Computed values

Crystal & Symmetry & System & Theory & Remark & Result & experiment \\
\hline
pyrite-type nickel fluoride & - & - & HSE06 & - & max. atomic spin moment m$_s$ 1.807 μ_B & NiF2 (rutile, P42/mnm): ordered moment 2 μB (for Ni) \\
Ni2FeTaO6 & R3 & - & DD-RSH-CAM & - & max. atomic spin moment m$_s$ 4.309 μ_B & - \\
CdMn$_3$Se$_2$Te$_2$ & R3m & at 2 GPa & r2SCAN & not the ground state & max. atomic spin moment m$_s$ 4.554 μ_B & - \\
Ca$_3$EuGe$_3$Ni$_4$ & Cmcm & - & PBE+U & - & max. atomic spin moment m$_s$ 6.710 μ_B & - \\
Ti3VO8 & Immm & on the lattice of HfTi3O8 & HSE06 & - & max. atomic spin moment m$_s$ 0.902 μ_B & - \\
Au$_2$Co$_2$O$_6$Te & C2/m & lattice fixed to that of Ag$_2$Co$_2$TeO$_6$ & r2SCAN & - & max. atomic spin moment m$_s$ 2.665 μ_B & - \\
Hf$_2$IrO$_8$Ti & C2/m & under biaxial strain of -1.5% in the (001) plane & HSE06 & - & max. atomic spin moment m$_s$ 0.724 μ_B & - \\
fluorite-type americium dioxide & - & - & PBEsol & - & max. atomic spin moment m$_s$ 4.740 μ_B & - \\
C$_{10}$H$_8$Cl$_2$CuI$_2$N$_2$ & P-1 & - & HSE06+D3(BJ) & - & max. atomic spin moment m$_s$ 0.672 μ_B & - \\
F$_2$OPu$_2$S & I222 & - & PBEsol & - & max. atomic spin moment m$_s$ 4.364 μ_B; configurational energy relative to the ordered P-4m2 structure containing 33% unlike pairs -124.1 meV per atom & - \\
CrCu$_2$GaO$_4$ & P-3m1 & up-up-down magnetic order & PBEsol+SOC & - & max. atomic spin moment m$_s$ 2.747 μ_B; maximum absolute site-resolved orbital moment m$_{orb}$ 0.030 μ_B; magnetic energy difference ΔE vs. the FM-start calculation -29.17 meV per Cr atom & - \\
AuFePd$_4$ & Pmmm & parallel magnetic moments & LDA & - & max. atomic spin moment m$_s$ 3.103 μ_B & - \\
As$_2$La$_2$MnO$_2$Zn & P-4m2 & - & TM & - & max. atomic spin moment m$_s$ 3.655 μ_B & - \\
VCl3 & - & sheet & HSE06 & doubtful: the cells may be in different spin or electronic states, so their differences needn't come from the stated change & max. atomic spin moment m$_s$ 1.888 μ_B & - \\
O$_4$Te$_3$U$_4$ & I4/mmm & - & PBEsol+U & - & max. atomic spin moment m$_s$ 2.478 μ_B & - \\
Cu$_3$Fe$_4$O$_{12}$Y & Im-3 & ↑↑↓↓ & mBEEF & - & max. atomic spin moment m$_s$ 1.106 μ_B & - \\